Calculated properties

Compound	System	Functional	Remark	Result
aqueous-phase Si–N bond breaking by HF in silicon nitride modeled by the SiF3-N(SiH3)2 cluster	4 extra explicit H2O, [etchant] = 1 M, associative pathway	r²SCAN-D4/SMD//B3LYP-D4	this method missed its lab check; the change with temperature is unreliable; rough, as its top isn't a saddle; ωB97M-V's Si-N barriers are far below those from measured etch rates	per-bond log10 TST rate (rate in s⁻¹) for 1 M etchant at T = 80 °C 6.6
the aqueous cleavage of the W-O bond of WO2(OH)-OWO2OH (a cluster model of WO3) by water	4 further explicit waters, in pure water, hydrolysis	PBE0-D3(BJ)/SMD//B3LYP-D4	this method missed its lab check; the change with temperature is unreliable; the metal has fewer neighbors than in many solids, so may react far more easily than its film; the metal may hold too few waters; ωB97M-V's barriers on metals are below measured ones; forms with a further bridge, which can be much lower, were left out	log₁₀(k_TST/s⁻¹) per bond (pure H₂O, 80 °C) 6.5; log₁₀(k_TST/s⁻¹) per bond (pure H₂O, 160 °C) 7.6
aqueous-phase Si–N bond breaking by HF in silicon nitride modeled by the Si(NHSiH3)2(NH2)-NHSiH3 cluster	3 extra explicit H2O, [etchant] = 1 M, associative pathway	ωB97M-V/C-PCM//B3LYP-D4	this method missed its lab check; the change with temperature is unreliable; probably overstates the barrier, as another protonated group would leave first; ωB97M-V's Si-N barriers are far below those from measured etch rates	per-bond log10 TST rate (rate in s⁻¹) for 1 M etchant at T = 80 °C 0.9
the aqueous cleavage of the Ge-O bond of Ge(OH)3-OGe(OH)3 (a cluster model of GeO2) by F⁻	4 further explicit waters, etchant at 1 mol/L, associative path	ωB97M-V/C-PCM//B3LYP-D4	this method missed its lab check; the change with temperature is unreliable	per-bond log10 TST rate (rate in s⁻¹) for 1 M etchant at T = 80 °C 2.1
aqueous reaction in which the HO2⁻ anion oxidizes the silicon–germanium bond of the SiGe model cluster Si(OH)3-Ge(GeH3)3	stepwise oxidative pathway, 1 M etchant, 3 added explicit waters	LC-ωPBE-D3(BJ)/SMD//B3LYP-D4	this method missed its lab check; the change with temperature is unreliable; a structure keeps a stray imaginary mode; ωB97M-V's barriers for Ge and SiGe are far above those from measured etch rates	per-bond log10 TST rate (rate in s⁻¹) for 1 M etchant at T = 80 °C 5.6
aqueous oxidation of the Si-Ge bond of Si(OH)-Ge at a corner of a ten-atom cage cut from silicon and capped with H, as on a (111) face, with Si elsewhere (a cluster model of SiGe) by peracetic acid	stepwise oxidative pathway, 1 M etchant, 3 added explicit waters	PBE0-D3(BJ)/SMD//B3LYP-D4	this method missed its lab check; the change with temperature is unreliable; ωB97M-V's barriers for Ge and SiGe are far above those from measured etch rates	per-bond log10 TST rate (rate in s⁻¹) for 1 M etchant at T = 80 °C -0.8
Si–O bond cleavage in Si(OH)3-OSi(OSiH3)3 (a cluster model of SiO2) by HF together with H3O⁺ in aqueous solution	associative reaction path, 1 M etchant as a preformed complex, 3 added explicit waters	ωB97M-V/C-PCM//B3LYP-D4	this method missed its lab check; the change with temperature is unreliable	log10 of the Eyring rate constant per bond (s⁻¹) at 80 °C and 1 M preassociated etchant 0.6
F⁻-assisted H2O2 oxidation of the Si–H bond in SiH2(SiH3)-H in water (Si cluster model)	multi-step oxidation pathway, 3 extra explicit waters, 1 mol L⁻¹ pre-associated etchant	r²SCAN-D4/SMD//B3LYP-D4	this method missed its lab check; the change with temperature is unreliable	log10 of the Eyring rate constant per bond (s⁻¹) at 80 °C and 1 M preassociated etchant -0.2
the aqueous cleavage of the Si-O bond of Si(OH)3-OH by water	2 further explicit waters, in pure water, associative path	DLPNO-CCSD(T)/CBS//B3LYP-D4 plus ωB97M-V/SMD solvation	this method missed its lab check; the change with temperature is unreliable	log₁₀(k_TST/s⁻¹) per bond (pure H₂O, 80 °C) -4.6; log₁₀(k_TST/s⁻¹) per bond (pure H₂O, 160 °C) -3.3
water attack on cluster-modeled SiO2 (Si(OH)3-OSi(OH)2F) with Si-O bond rupture in aqueous solution	3 additional explicit water molecules, pure water, associative mechanism	LC-ωPBE-D3(BJ)/SMD//B3LYP-D4	this method missed its lab check; the change with temperature is unreliable	log₁₀(k_TST/s⁻¹) per bond (pure H₂O, 80 °C) 0.3; log₁₀(k_TST/s⁻¹) per bond (pure H₂O, 160 °C) 0.7
Si–Ge bond oxidation in SiH2(GeH3)-GeH3 (SiGe cluster model) by aqueous H2O2	stepwise oxidative pathway, 1 M etchant, 2 added explicit waters	r²SCAN-D4/SMD//B3LYP-D4	this method missed its lab check; the change with temperature is unreliable; ωB97M-V's barriers for Ge and SiGe are far above those from measured etch rates	per-bond log10 TST rate (rate in s⁻¹) for 1 M etchant at T = 80 °C -3.5
the aqueous oxidation of the Si-Ge bond of Si(GeH3)(OH)2-GeH3 (a cluster model of SiGe) by H2O2	4 further explicit waters, etchant at 1 mol/L, multistep oxidation	LC-ωPBE-D3(BJ)/SMD//B3LYP-D4	this method missed its lab check; the change with temperature is unreliable; ωB97M-V's barriers for Ge and SiGe are far above those from measured etch rates	per-bond log10 TST rate (rate in s⁻¹) for 1 M etchant at T = 80 °C -3.7
Si–O bond-breaking reaction of H3PO4 with the gallium silicate cluster SiF3-OGa(OH)2(H2O) in water	3 extra explicit H2O, [etchant] = 1 M, associative pathway	PBE0-D3(BJ)/SMD//B3LYP-D4	this method missed its lab check; the change with temperature is unreliable; the metal has fewer neighbors than in many solids, so may react far more easily than its film; the metal may hold too few waters; forms with a further bridge, which can be much lower, were left out	per-bond log10 TST rate (rate in s⁻¹) for 1 M etchant at T = 80 °C 7.6; per-bond log10 TST rate (rate in s⁻¹) for 1 M etchant at T = 160 °C 7.1
the aqueous cleavage of the Sn-N bond of SnF3-NHSn(OH)3 (a cluster model of the oxidised surface of a nitride of Sn) by water	3 further explicit waters, in pure water, hydrolysis	PBE0-D3(BJ)/SMD//B3LYP-D4	this method missed its lab check; the change with temperature is unreliable; the metal has fewer neighbors than in many solids, so may react far more easily than its film; the metal may hold too few waters; ωB97M-V's barriers on metals are below measured ones; forms with a further bridge, which can be much lower, were left out	log₁₀(k_TST/s⁻¹) per bond (pure H₂O, 80 °C) 0.2; log₁₀(k_TST/s⁻¹) per bond (pure H₂O, 160 °C) 2.6
OH⁻ attack on the Si-Si bond of SiF3-SiH2CH3 in aqueous solution (carbon-doped silicon cluster model)	3 extra explicit H2O, [etchant] = 1 M, associative pathway	ωB97M-V/C-PCM//B3LYP-D4	this method missed its lab check; the change with temperature is unreliable	per-bond log10 TST rate (rate in s⁻¹) for 1 M etchant at T = 80 °C -0.4
the aqueous cleavage of the Si-P bond of SiF3-PH2 (a cluster model of phosphorus-doped silicon) by OH⁻	3 further explicit waters, etchant at 1 mol/L, associative path	PBE0-D3(BJ)/SMD//B3LYP-D4	this method missed its lab check; the change with temperature is unreliable	per-bond log10 TST rate (rate in s⁻¹) for 1 M etchant at T = 80 °C 4.8